Simulation summary

- LaPdSb₂, (100)-oriented film, ~9 Å thick, outermost Sb replaced by Sn: rev-vdW-DF2 WF 3.73 eV
- Ba₄CaZn (101) surface (P4/mmm, tetragonal), 8.0 Å thin film: PBEsol WF 2.41 eV
- ScZrCoSi2 (C2/m), (001) surface, 8.2 Å film: HSEsol WF 3.47 eV
- ordered Sb₂S₀.₅Te₂.₅, As_Te (site 3 of 3) in a sheet, 1-in-10 replacement: r²SCAN WF 5.05 eV
- Pd₃AuSn₆ (112̄0) surface (R3̄m, rhombohedral), 6.6 Å thin film: rev-vdW-DF2 WF 4.49 eV
- CaScAu₄, (110)-oriented film, ~10 Å thick, outermost Au replaced by Ag: HISS WF 3.56 eV
- La₅As₄S (110) surface (I4/mmm, tetragonal), 12.1 Å thin film: HSE06 WF 3.05 eV
- ZrMoN (100) surface (P4/nmm, tetragonal), 8.0 Å thin film: HSE06 WF 3.12 eV